Calculated properties

crystal, space group, functional, bulk elastic modulus [GPa]
orthorhombic In3AlN3Sb, "Pmm2, orthorhombic", PET-OMAD-S (machine-learned potential), 99